Ca2GeP2 (space group Cmc2_1), Li_i×, vs. pure elements, 30 atoms/cell | DFT (LDA) (remark: doubtful: it includes the strain energy of another functional's geometry) | E_form: -0.20 eV
LaY2Ga6 (space group P-31m), La_Y×, vs. pure elements, 27 atoms/cell | LAK (remark: doubtful: it includes the strain energy of another functional's geometry) | E_form: -0.01 eV
VMnNi14 (space group P4/mmm), neutral antisite vanadium on the Ni sublattice (site 5 of 5), vs. pure elements, 32 atoms/cell | DFT-PBEsol | E_form: -0.61 eV
Rh9Co2Zn (space group P4/mmm), O_i×, vs. pure elements, 48 atoms/cell | optPBE-vdW (remark: doubtful: it includes the strain energy of another functional's geometry) | E_form: 0.92 eV
Ni2VPO7 (space group Cm), neutral O vacancy (site 3 of 5), 33-atom cell, from the pure elements | r2SCAN+rVV10 | E_form: 4.83 eV
RhPt3Pd3 (space group R-3), Pd_Pt×, vs. pure elements, 28 atoms/cell | PET-OMat-S (machine-learned potential) | E_form: 0.05 eV
La2Ag3Cu2 (space group C2/m), N_i×, vs. pure elements, 28 atoms/cell | vdW-DF-C09 (remark: doubtful: it includes the strain energy of another functional's geometry) | E_form: -1.90 eV
Zr6PdIn (space group Pm-3), V_Pd×, vs. pure elements, 32 atoms/cell | DFT-PBEsol | E_form: 3.96 eV
MgZn7S8 (space group P3m1), Mg_Zn× (site 1 of 3), vs. pure elements, 32 atoms/cell | BLYP (remark: doubtful: it includes the strain energy of another functional's geometry) | E_form: -1.31 eV
SnSSe (space group C2), neutral Sn-on-Se antisite, 36-atom cell, from the pure elements | MS0 (remark: doubtful: it includes the strain energy of another functional's geometry) | E_form: 1.15 eV
cubic barium metastannate (space group Pm-3m), Cu_i×, vs. pure elements, 40 atoms/cell | vdW-DF-cx (remark: doubtful: it includes the strain energy of another functional's geometry) | E_form: 4.33 eV
NaFeAlH6 (space group P312), O_i×, vs. pure elements, 72 atoms/cell | r2SCAN+rVV10 | E_form: -1.73 eV
Ca2Ag3AlSn4 (space group P-4m2), neutral Ca vacancy, 30-atom cell, from the pure elements | DFT-PBEsol | E_form: 2.67 eV
Ca3Ag2Al7 (space group R-3m), V_Ca× (16-fold site), vs. pure elements, 48 atoms/cell | r2SCAN+D3(BJ)-ATM+SOC | E_form: 2.63 eV
Ti2RuPt5 (space group Pbam), Pt_Ru×, vs. pure elements, 32 atoms/cell | PET-OMat-S (machine-learned potential) | E_form: -0.53 eV
V3InC2 (space group P6_3/mmc), In_V× (3-fold site), vs. pure elements, 48 atoms/cell | DFT-PBEsol | E_form: 3.64 eV
Sr3Mg9Zn2 (space group Immm), Mg_Zn×, vs. pure elements, 42 atoms/cell | SevenNet-0 (machine-learned potential) | E_form: 0.31 eV
Ti3Pt2PdZnIn2 (space group Amm2), neutral Pt vacancy, 27-atom cell, from the pure elements | DFT-HSE06 (remark: doubtful: it includes the strain energy of another functional's geometry) | E_form: 3.53 eV
HfRh4Ga3 (space group P4/mmm), Rh_Ga× (site 1 of 3), vs. pure elements, 32 atoms/cell | PET-MAD-S 1.6 (machine-learned potential) | E_form: 1.94 eV
CdSn5Te6 (space group C2/m), neutral Sn vacancy (site 2 of 3), 36-atom cell, from the pure elements | DFT-r2SCAN | E_form: 0.63 eV
Y3Al2 (space group P4/mbm), H_i×, Al-rich limit, 30-atom supercell | PET-OMAD-S (machine-learned potential) (remark: doubtful: it relaxed to a cell whose proportions differ from the given one's by over 8%) | E_form: -1.17 eV
Cd7STe6 (space group R3m), neutral Te-on-Cd antisite (site 5 of 7), 42-atom cell, from the pure elements | mBEEF (remark: doubtful: it includes the strain energy of another functional's geometry) | E_form: 2.39 eV
YPt3Ni2 (space group P6/mmm), neutral H interstitial, 36-atom cell, from the pure elements | PET-OMat-S (machine-learned potential) | E_form: 0.39 eV
TaNb2W3C3 (space group P3m1), Nb_Ta×, vs. pure elements, 36 atoms/cell | r2SCAN+SOC | E_form: 0.13 eV
TaIrO4 (space group C2/m), neutral Ir-on-Ta antisite, 48-atom cell, from the pure elements | TPSS (remark: doubtful: it includes the strain energy of another functional's geometry) | E_form: 8.49 eV
Ag2Cr3TaS8 (space group R-3m), Cr_Ag×, vs. pure elements, 28 atoms/cell | PET-OMat-S (machine-learned potential) | E_form: -0.04 eV
Pd3Se4 (space group R-3m), V_Se× (site 1 of 2), Pd-rich limit, 28-atom supercell | SevenNet-0 (machine-learned potential) (remark: doubtful: it includes the strain energy of another functional's geometry) | E_form: -0.40 eV
LaIr2Ge2 (space group P4/nmm), V_Ge× (5-fold site), vs. pure elements, 30 atoms/cell | DFT-HSE06 (remark: doubtful: it includes the strain energy of another functional's geometry) | E_form: 3.89 eV
Ti4NbN4 (space group I4/m), V_Nb×, vs. pure elements, 36 atoms/cell | DFT-PBEsol | E_form: 2.18 eV
B6P5Sb (space group Cm), neutral Cu interstitial, 48-atom cell, from the pure elements | r2SCAN+D3(BJ)-ATM+SOC (remark: doubtful: it includes the strain energy of another functional's geometry) | E_form: 4.08 eV
ScRhIn5 (space group P4/mmm), V_Rh×, vs. pure elements, 28 atoms/cell | DFT-PBEsol | E_form: 1.58 eV
Cd3Hg5Te8 (space group Cm), V_Te× (site 5 of 8), vs. pure elements, 32 atoms/cell | DFT-r2SCAN | E_form: 1.83 eV